Simulation summary

As measured, GaP (F-43m) has a shear modulus of 56.5 GPa, a Young's modulus of 140 GPa and a Poisson's ratio of 0.31 (single crystal). As measured, GaP (zincblende, F-43m) has a Knoop hardness of 945 kgf/mm². When gallium phosphide (GaP) [R$\bar{3}$m] is calculated with GGA-PBEsol, the shear modulus (Hill average) is 52.82 GPa, the Young's modulus (Hill average) is 129.4 GPa, the energy relative to the Pa-3 structure is -16.25 meV/atom, the Poisson's ratio (Hill average) is 0.225 and the Vickers hardness (empirical estimate) is 7.976 GPa.